First-principles data

## Ta(110)/A-type sesquioxide-structured La₂O₃(0001)
r²SCAN+rVV10 with HSE06 band edges results
electron barrier: 1.09 eV

## V₂AlC(0001) deposited on InF₃(01-12), lattice match 2
r²SCAN+rVV10 with HSE06 band edges results
remark: this method failed a lab check: a barrier's change between two metals on one substrate
electron barrier: -0.0937 eV
hole barrier: 6.53 eV

## Pd₃Sn(100) deposited on AlSb(100)
r²SCAN+rVV10 with HSE06 band edges results
remark: this method failed a lab check: a barrier's change between two metals on one substrate
electron barrier: 1.27 eV
hole barrier: 0.288 eV

## CoSi2 on CdSe(000-1)
r²SCAN with HSE06 band edges results
remark: this method failed a lab check: a barrier's change between two contacts on one III–V crystal; this method failed a lab check: a barrier's change between two nitrides or other such compounds on Si or Ge
electron barrier: -0.167 eV
hole barrier: 1.58 eV